Calculated properties

r2SCAN gives a Ga atom (bonded to 4 O; 3.88 Å from the defect) at interstitial H (charge -1; as H on metal; nearest metals Ga at 1.6 Å, Zn at 1.9 Å, Ga at 3.0 Å, Ga at 3.3 Å and Ga at 3.6 Å) in amorphous Ga-Zn oxide (Ga:Zn = 2:1) (remark: not checked against measurements; a learned potential made the glass; usually not the lowest form at this charge; includes a lasting rearrangement of the glass; without the cell's charged background, about 0.2 eV higher per unit of positive charge; with the core hole its sign may differ) an initial-state contribution to the Ga 1s binding energy shift from the average over Ga atoms in the defect-free film of 0.35 eV and a ΔE_B(Ga 1s, initial state) with respect to the same site in the defect-free cell of 0.14 eV.
r2SCAN gives a Ga atom (bonded to 4 O; 3.04 Å from the defect) at an O vacancy holding two H (charge +2; as one H on metal and a hydroxyl; the missing O was bonded to 1 In and 2 Ga; nearest metals Ga at 1.9 Å, In at 2.2 Å, Ga at 2.5 Å, Ga at 2.8 Å and Ga at 3.6 Å) in indium gallium oxide (amorphous, 1 In per 2 Ga) (remark: not checked against measurements; a learned potential made the glass; without the cell's charged background, about 0.2 eV higher per unit of positive charge; with the core hole its sign may differ) an initial-state contribution to the Ga 1s binding energy shift from the average over Ga atoms in the defect-free film of 0.03 eV and a ΔE_B(Ga 1s, initial state) with respect to the same site in the defect-free cell of 0.02 eV.
r2SCAN predicts that a Ga atom (bonded to 4 O; 3.90 Å from the defect) at interstitial H (charge -1; as a hydroxyl; nearest metals Ga at 2.3 Å, Ga at 2.3 Å, Zn at 2.8 Å, Zn at 3.0 Å and In at 3.0 Å) in a-InGaZnO (In:Ga:Zn = 1:2:1) (remark: not checked against measurements; a learned potential made the glass; metals trap two of the electrons, and in HSE06 such forms are almost never as stable as charge +1; includes a lasting rearrangement of the glass; without the cell's charged background, about 0.2 eV higher per unit of positive charge; with the core hole its sign may differ) has an initial-state contribution to the Ga 1s binding energy shift from the average over Ga atoms in the defect-free film of 0.01 eV and a ΔE_B(Ga 1s, initial state) with respect to the same site in the defect-free cell of 0.09 eV.
r2SCAN predicts that a Ga atom (neighbours O at 1.82, 1.90, 1.98 and 2.25 Å; H at 1.67 Å; nearest metal Zn at 2.87 Å; 1.67 Å from the defect) at an O vacancy holding two H (charge 0; as two H on metals; the missing O was bonded to 2 Ga and 1 Zn; nearest metals Ga at 1.8 Å, Zn at 2.0 Å, Zn at 3.0 Å, Zn at 3.1 Å and Ga at 3.2 Å) in gallium zinc oxide (amorphous, 1 Ga per 1 Zn) (remark: not checked against measurements; a learned potential made the glass; includes a lasting rearrangement of the glass; with the core hole its sign may differ) has an initial-state contribution to the Ga 1s binding energy shift from the average over Ga atoms in the defect-free film of 0.64 eV and a ΔE_B(Ga 1s, initial state) with respect to the same site in the defect-free cell of 0.42 eV.
r2SCAN predicts that a Ga atom (bonded to 4 O and 1 H; to 5 O without the defect; 1.82 Å from the defect) at an O vacancy holding one H (charge -1; as H on metal; the missing O was bonded to 1 In, 1 Ga and 1 Zn; nearest metals Zn at 2.2 Å, Ga at 2.2 Å, In at 2.5 Å, Ga at 2.8 Å and Zn at 3.1 Å) in amorphous In-Ga-Zn oxide (In:Ga:Zn = 1:4:1) (remark: not checked against measurements; a learned potential made the glass; it may ionize in a larger cell; metals trap two of the electrons, and in HSE06 such forms are almost never as stable as charge +1; without the cell's charged background, about 0.2 eV higher per unit of positive charge; with the core hole its sign may differ) has an initial-state contribution to the Ga 1s binding energy shift from the average over Ga atoms in the defect-free film of 0.27 eV and a ΔE_B(Ga 1s, initial state) with respect to the same site in the defect-free cell of 0.33 eV.
r2SCAN predicts that a Ga atom (bonded to 5 O; to 4 O without the defect; 3.38 Å from the defect) at an O vacancy holding two H (charge 0; as two H on metals; the missing O was bonded to 3 Ga; nearest metals Ga at 1.7 Å, Ga at 1.9 Å, Ga at 2.1 Å, Zn at 2.9 Å and Ga at 3.0 Å) in amorphous Ga-Zn oxide (Ga:Zn = 5:1) (remark: not checked against measurements; a learned potential made the glass; with the core hole its sign may differ) has an initial-state contribution to the Ga 1s binding energy shift from the average over Ga atoms in the defect-free film of -0.02 eV and a ΔE_B(Ga 1s, initial state) with respect to the same site in the defect-free cell of 0.11 eV.
r2SCAN gives a Ga atom (bonded to 4 O; 2.70 Å from the defect) at an O vacancy (charge +2; the missing O was bonded to 2 In and 2 Zn; nearest metals Zn at 2.1 Å, In at 2.2 Å, In at 2.3 Å, Zn at 2.5 Å and Ga at 2.7 Å) in amorphous InGaZnO4 (cooled at 3 K/ps) (remark: not checked against measurements; a learned potential made the glass; includes a lasting rearrangement of the glass; without the cell's charged background, about 0.2 eV higher per unit of positive charge; with the core hole its sign may differ) an initial-state contribution to the Ga 1s binding energy shift from the average over Ga atoms in the defect-free film of 0.27 eV and a ΔE_B(Ga 1s, initial state) with respect to the same site in the defect-free cell of 0.27 eV.
r2SCAN gives a Ga atom (bonded to 4 O; 3.95 Å from the defect) at an O vacancy (charge 0; the missing O was bonded to 2 Ga; nearest metals Ga at 1.4 Å, Ga at 1.6 Å, Ga at 2.7 Å, Ga at 3.6 Å and Ga at 3.6 Å) in amorphous Ga2O3 (remark: not checked against measurements; a learned potential made the glass; with the core hole its sign may differ) an initial-state contribution to the Ga 1s binding energy shift from the average over Ga atoms in the defect-free film of 0.02 eV and a ΔE_B(Ga 1s, initial state) with respect to the same site in the defect-free cell of -0.04 eV.
r2SCAN gives a Ga atom (bonded to 4 O; to 5 O without the defect; 3.97 Å from the defect) at an O vacancy (charge +2; the missing O was bonded to 3 Ga; nearest metals Ga at 2.1 Å, Ga at 2.4 Å, Ga at 3.0 Å, Ga at 3.1 Å and Ga at 3.6 Å) in indium gallium oxide (amorphous, 1 In per 5 Ga) (remark: not checked against measurements; a learned potential made the glass; includes a lasting rearrangement of the glass; without the cell's charged background, about 0.2 eV higher per unit of positive charge; with the core hole its sign may differ) an initial-state contribution to the Ga 1s binding energy shift from the average over Ga atoms in the defect-free film of 0.26 eV and a ΔE_B(Ga 1s, initial state) with respect to the same site in the defect-free cell of 0.37 eV.